DFT results

Task: estimate the MACE-MPA-0 (machine-learned potential) result for YFeIrSi2 (I-4m2).
Answer: bulk modulus B_0 157 GPa

Q: What does GGA-PBEsol give for Co2NiIn (P4/mmm, tetragonal)?
A: The bulk modulus B_0 is 179 GPa.

Task: estimate the MACE-MPA-0 (machine-learned potential) result for Sr2HfIrO6 (C2/m, monoclinic).
Answer: bulk modulus B_0 156 GPa

Task: estimate the GGA-PBEsol result for Mg6AgGa2 (P-62m) (on the lattice of Mg6CuGa2).
Answer: bulk modulus B_0 59 GPa

Q: What does GGA-PBEsol give for Rb2Ag2HfSe4 (C222, orthorhombic)?
A: The bulk modulus B_0 is 25 GPa.

Q: What does PET-MAD-S 1.6 (machine-learned potential) give for K2TeAt6 (I4/m)?
A: The bulk modulus B_0 is 9 GPa.

Task: estimate the PET-OMat-S (machine-learned potential) result for RhPt5Cu4 (P4/mmm, tetragonal).
Answer: bulk modulus B_0 194 GPa

Task: estimate the MACE-MPA-0 (machine-learned potential) result for Hg2Mn3Se4Te (Imm2, orthorhombic).
Answer: bulk modulus B_0 40 GPa

Q: What does r2SCAN meta-GGA give for BaSrPb2Se4 (P2/m)?
A: The bulk modulus B_0 is 46 GPa.